DFT results

solid C10H24Cl2GeN6 (SMILES CN(C)C(=[N][Ge]([Cl])([Cl])[N]=C(N(C)C)N(C)C)N(C)C), P21/c phase, molecular solid, 4 formula units in each primitive cell; rev-vdW-DF2; average Ge-Cl bond distance: 2.250 Å; average Ge-N bond distance: 1.792 Å; closest intermolecular N···H contact: 2.44 Å; closest intermolecular Ge···H contact: 3.19 Å; closest intermolecular Cl···H contact: 2.75 Å